cubic PbTiO3 (Pm-3m) | HSE | calculated smallest direct gap: 2.776 eV
Hg2STe (No. 123) | r²SCAN | volume: 24.9 Å³ per atom